Computed values

r²SCAN predicts that Na2CaAsF (P4/mmm) has a calculated Eg^dir of 1.80 eV.